Calculated properties

We ran RPBE on SiC (F-43m) (in compression along [100], other stresses relaxed) and found that its compressive Cauchy stress at a compressive strain of 24% is 45.0 GPa, its compressive Cauchy stress at a compressive strain of 26% is 45.9 GPa, its compressive Cauchy stress at a compressive strain of 28% is 47.0 GPa and its compressive Cauchy stress at a compressive strain of 30% is 48.3 GPa.